Simulation summary

formula; symmetry; system; theory; remark; result
MgNi2Ga; P4/mmm; -; HSE06; -; "near-Fermi-level density of states (DOS, window half-width ≈ 0.2 eV) 0.382 states/eV per atom; average Fermi velocity 6.778 10⁵ m/s"
ordered GaSe₀.₆₂₅S₀.₃₇₅; P3m1; point defect V_Se× (site 4 of 5), 48-site supercell; HISS; -; "computed largest gap near EF 1.302 eV; computed energy of the lowest unoccupied state relative to the highest occupied state 1.302 eV"
Sr2ZnO3; C2/c; (001) surface, 5.9 Å film; LDA; -; VBM depth below vacuum 4.71 eV
YbAuSb; -; (10-10) slab, t ≈ 8 Å, outermost Au atoms replaced with Cu; HSE06; doubtful; computed smallest valence-to-conduction band gap at the same k-point 0.606 eV
AgZn₂MnS₄; I-42m; point defect In_Zn, 1/8 substitution; HSE06; -; substitutional energy -0.77 eV
BaFeO₆I; P312; point defect Iᵢ×, 27-site supercell; PBEsol; not the ground state; "total magnetic moment per cell 14 Bohr magnetons; largest local magnetic moment (spin contribution) 3.760 Bohr magnetons"
CdHg₂SeTe₂(100) surface; Imm2; film 6.8 angstroms in thickness; HISS+SOC; -; electron affinity (EA) 4.07 eV
ZrRhAu; I4mm; -; PET-OMAD-S (machine-learned potential); -; formation energy from the elements -0.67 eV atom⁻¹
W3VS7Se; P3m1; -; LDA; -; "near-Fermi-level density of states (DOS, window half-width ≈ 0.4 eV) 0.240 states/eV per atom; largest local magnetic moment (spin contribution) 0.012 Bohr magnetons"
Ga4SeS3; P-6m2; Pb substituting for Ga (site 4 of 4), 1 in 24; r2SCAN+rVV10; -; "total magnetic moment per cell 1 Bohr magnetons; largest local magnetic moment (spin contribution) 0.131 Bohr magnetons"
Ge₄S₂SeTe(11-20) surface; R3m; film 5.9 angstroms in thickness; HSE06; -; computed band gap 1.29 eV
ordered Ba₀.₅Ca₀.₅Au; P4/mmm; -; PBEsol; -; B0 47 GPa
Pb3CdSnTe5; Cm; (010) surface, 9.0 Å film; HSE06; -; VBM depth below vacuum 5.10 eV
Sc₂GaAl₅N₈; Cm; -; HSE06; -; "computed largest gap near EF 4.725 eV; computed energy of the lowest unoccupied state relative to the highest occupied state 4.725 eV"
YPd₂Al; P6₃/mmc; point defect Cd_Al, 1/8 substitution; SOGGA; -; substitutional energy 0.96 eV
CaMg₂LaAg₄; R-3m; point defect Ag_Ca×, 32-site supercell; HSE06; -; near-Fermi-level density of states (DOS, window half-width ≈ 0.4 eV) 0.457 states/eV per atom